Calculated properties

CuO, 2D sheet; revPBE; electronic DOS in a window of about ±0.2 eV centered on the Fermi energy: 0.582 states/eV per atom
Nb3Mo3Al2 in R32, +2% biaxial strain in the (0001) plane, other dimensions held; DFT-PBE; electronic DOS in a window of about ±0.2 eV centered on the Fermi energy: 0.963 states/eV per atom; energy difference ΔE with respect to the unstrained lattice: 16.36 meV per atom; average of the two in-plane principal stresses (tension taken as positive): 7.519 GPa
rock-salt ZrN in Fm-3m, -0.8% uniaxial strain along [001]; DFT-PBE; electronic DOS in a window of about ±0.2 eV centered on the Fermi energy: 0.333 states/eV per atom; average Fermi velocity: 10.13 10⁵ m/s; energy difference ΔE with respect to the unstrained lattice: 1.277 meV per atom; uniaxial stress (tension positive): -4.083 GPa
Co2IrSi6 in P-3m1, trigonal, at 5 GPa; DFT (r2SCAN); electronic DOS in a window of about ±0.2 eV centered on the Fermi energy: 0.287 states/eV per atom